formula; symmetry; method; result
trigonal Hf3ZrSe4Te4; P3m1; optB88-vdW; density of states within about 0.4 eV of the Fermi level 0.236 states/eV per atom
orthorhombic CsCuBi2S4; Cmcm; r2SCAN meta-GGA; "lattice constant a 4.081 Å; lattice constant b 14.21 Å; lattice constant c 14.45 Å"